How well do first-principles methods describe defect chalcopyrite CdIn2Se4?

Band gap. Calculations give 2.31 eV with PBE0@PBE, 0.95 eV with GGA-PBE, 0.85 eV with GGA-PBEsol, 1.04 eV with revPBE, 1.40 eV with r2SCAN+rVV10, 0.89 eV with WC, 2.06 eV with DD-r2SCANH with spin-orbit coupling, 2.12 eV with GW (G₀W₀@r2SCAN), 1.85 eV with HSE, 0.95 eV with AM05, 1.67 eV with HSE06@PBE, 2.30 eV with PBE0, 0.95 eV with AM05+U and 1.71 eV with HSE06 with spin-orbit coupling. Experiment gives 1.3 eV (β, indirect, absorption edge).

Lattice constant c. Calculations give 11.66 Å with r²SCAN, 11.55 Å with GGA-PBEsol and 11.79 Å with GGA-PBE. Measurements give 11.62 Å (β).

Lattice constant a. Calculations give 5.942 Å with r²SCAN, 6.004 Å with GGA-PBE and 5.848 Å with GGA-PBEsol. Experiment gives 5.81 Å (β, 300 K).